## lone Cu adatom on Cu(100) capped with one pseudomorphic Zn monolayer
r2SCAN+rVV10 results
remark: this method missed its lab check on metal adatoms; the added element's arrangement is assumed
ΔE_ads from the free atom (negative = exothermic): -3.229 eV